triclinic Zn3Mg2S3O2 in No. 1 was studied in r2SCAN+D3(BJ)-ATM, where its calculated band gap equals 2.44 eV.
Antimony at the sulfur position in cubic ordered ZnS0.25Se0.75 in No. 215 (1 of 4 replaced) was studied in PBEsol, where its substitution energy equals 2.77 eV.
Within EV93, tetragonal PdErAsP(100) in No. 129 (film 3.9 angstroms in thickness) is found to have a magnetic moment of 0.64 μB/atom.
Phosphorus at the tellurium position (5-fold site) in monoclinic TaCoTe2 (tantalum cobalt telluride) in No. 14 (1 of 16 replaced) was studied in r2SCAN+rVV10, where its density of states within about 0.4 eV of the Fermi level equals 0.686 states/eV per atom.
The (11-20) surface of rhombohedral La3P2 (lanthanum phosphide) in No. 166 (film 6.2 angstroms in thickness) was studied in PBEsol, where its surface energy equals 1.03 J/m2.
A (001)-oriented film of CdSn4Se5 (cadmium tin selenide) (~15 Å slab cut parallel to {100} of the cubic parent structure, with S occupying the outermost Se sites) was studied in HSE06 (remark: doubtful), where its work function equals 4.07 eV.
A neutral mercury-site vacancy (site 6 of 6) in monoclinic CdHg6Te7 (cadmium mercury telluride) in No. 8 (periodic cell with 42 atoms) was studied in r2SCAN, where its mean outward shift of the defect site's first shell of neighbours equals -0.244 Å and its largest shift of a host atom equals 0.276 Å.
The (001) surface of orthorhombic TlTaSe3 (thallium tantalum selenide) in No. 62 (film 14.7 angstroms in thickness) was studied in AM05, where its electron affinity equals 4.66 eV.